Calculated properties

r2SCAN ΔSCF on r2SCAN+rVV10 geometries run on fluorinated wurtzite ZnO(10-10), with 11.9 F per nm², surface F atom (bonded to Zn, and to Hf of the adsorbate; 0.3 Å below the adsorbate-free surface's top heavy atom) beside intact adsorbed HfCl4, coverage 0.75 per nm² (remark: its lab check passed, but had no case like this; the surface is metastable, as it has a lower form; at best metastable, as a reacted form is lower; a bond of the surface opens) finished: BE(F 1s) relative to E_vac of the surface prior to adsorption (single-line experimental calibration) = 692.10 eV
PBEsol ΔSCF on r2SCAN+rVV10 geometries run on fluorinated monoclinic HfO2(-111), with 18.3 F per nm², F atom (in a molecule with no bond to the surface; bonded to Cl; F-Cl 1.63 Å) of intact adsorbed ClF3, coverage 0.76 per nm² (remark: its lab check passed, but had no case like this; the surface is metastable, as it has a lower form; partly dissociated, with a bond stretched by over 18%; a bond of the surface opens; less sure, as electrons probably drifted into a level that the hole pulls down) finished: BE(F 1s) relative to E_vac of the surface prior to adsorption (single-line experimental calibration) = 693.72 eV
HSE06 ΔSCF on r2SCAN+rVV10 geometries run on clean anatase TiO₂(101) surface, F atom (bonded to C; one of 5 alike) of intact adsorbed hexafluoroacetylacetone (enol), adsorption density 0.86 nm⁻² (remark: its lab check passed, but had no case like this; at best metastable, as a reacted form is lower) finished: BE(F 1s) relative to E_vac of the surface prior to adsorption (single-line experimental calibration) = 693.72 eV
PBEsol ΔSCF on r2SCAN+rVV10 geometries run on clean Cu(111) surface, F atom (bonded to C; one of 3 alike) of intact adsorbed CF3I, adsorption density 1.14 nm⁻² (remark: its lab check passed, but had no case like this; a charge-transfer final state, so the main line may lie higher) finished: F 1s binding energy (referenced to the Fermi level, calibrated to one measured line) = 687.56 eV
PBEsol ΔSCF on r2SCAN+rVV10 geometries run on hydroxylated monoclinic ZrO₂(-111) surface (4.5 bridging OH/nm²), F atom (bonded to C; accepting an H bond from O; one of 3 alike) of intact adsorbed hexafluorobutadiene, adsorption density 0.75 nm⁻² (remark: its lab check passed, but had no case like this; less sure, as electrons probably drifted into a level that the hole pulls down) finished: BE(F 1s) relative to E_vac of the surface prior to adsorption (single-line experimental calibration) = 691.41 eV
PBEsol ΔSCF on r2SCAN+rVV10 geometries run on bare AlN(10-10) surface, F atom (bonded to Al of the surface; the higher in binding energy of 2 such) of reacted MoF6 (split into F4Mo (on Al and N) and 2 × F (on Al)), adsorption density 1.08 nm⁻² (remark: its lab check passed, but had no case like this; other products may be lower) finished: BE(F 1s) relative to E_vac of the surface prior to adsorption (single-line experimental calibration) = 689.24 eV
PBEsol ΔSCF on r2SCAN+rVV10 geometries run on bare (010) β-Ga₂O₃, F atom (bonded to 2 Ga of the surface) of reacted MoF6 (split into F4Mo (on Ga and O) and 2 × F (on Ga)), adsorption density 0.73 nm⁻² (remark: its lab check passed, but had no case like this; the surface is metastable, as it has a lower form; other products may be lower) finished: BE(F 1s) relative to E_vac of the surface prior to adsorption (single-line experimental calibration) = 691.20 eV
HSE06 ΔSCF on r2SCAN+rVV10 geometries run on bare InAs(110), F atom (in F5W; bonded to W; F-W 1.90 Å; one of 4 alike) of the adsorbed product of the step WF6 → WF5* + F*, coverage 0.64 per nm² (remark: its lab check passed, but had no case like this; the product may have lower forms; less sure, as electrons probably drifted into a level that the hole pulls down) finished: BE(F 1s) relative to E_vac of the surface prior to adsorption (single-line experimental calibration) = 689.97 eV
PBEsol ΔSCF on r2SCAN+rVV10 geometries run on Si(111) surface with each outermost Si atom capped by one H atom, F atom (bonded to Ta; F-Ta 1.84 Å) of intact adsorbed TaF5, adsorption density 0.87 nm⁻² (remark: its lab check passed, but had no case like this) finished: BE(F 1s) relative to E_vac of the surface prior to adsorption (single-line experimental calibration) = 691.49 eV
r2SCAN ΔSCF on HSE06 geometries run on model 2 of the amorphous SiO₂/amorphous InGaZnO₄ heterostructure, added F atom (bonded to 1 Si at 1.61 Å; 2.1 Å into the amorphous SiO2 from the interface) at an O vacancy with added 2 F (charge 0; 1.8 Å into the amorphous SiO2 from the interface) in a stack (remark: atoms' shifts narrowly missed their lab check; one small model of the interface) finished: XPS binding energy of F 1s from the valence-band edge of amorphous InGaZnO₄, with single-line calibration to experiment = 684.90 eV
r2SCAN ΔSCF on r2SCAN+rVV10 geometries run on clean C54-TiSi₂(001) slab, F atom (bonded to Ti; one of 2 alike) of intact adsorbed TiF4, adsorption density 0.64 nm⁻² (remark: its lab check passed, but had no case like this; the thin slab distorts; the surface is metastable, as it has a lower form) finished: F 1s binding energy (referenced to the Fermi level, calibrated to one measured line) = 683.95 eV
PBEsol ΔSCF on HSE06 geometries run on Al₂O₃ film on the In₀.₅Ga₀.₅As(110) substrate, added F atom (bonded to 1 Al at 1.83 Å and 1 Ga at 2.02 Å with an angle of 147°; 0.3 Å into the amorphous Al2O3 from the interface) at a Ga dangling bond (backed by three As) with added F (charge 0; 0.6 Å into the In0.5Ga0.5As from the interface) in a stack (remark: atoms' shifts narrowly missed their lab check; one small model of the interface; the alloy is an ordered stand-in) finished: F 1s core-level energy below the In₀.₅Ga₀.₅As valence band maximum, with one-point calibration to experiment = 685.52 eV
PBEsol ΔSCF on HSE06 geometries run on epitaxial Al₀.₂₅Ga₀.₇₅N constrained to the in-plane lattice of its GaN(0001) substrate, added F atom (bonded to 2 Ga at 1.92 to 1.94 Å with an angle of 141°; 2.2 Å into the GaN from the interface at the Ga face (0001) of GaN) at an N vacancy with added F (charge 0; 2.2 Å into the GaN from the interface at the Ga face (0001) of GaN) in a stack (remark: atoms' shifts narrowly missed their lab check; one small model of the interface; the alloy is an ordered stand-in) finished: F 1s core-level energy below the GaN valence band maximum, with one-point calibration to experiment = 684.19 eV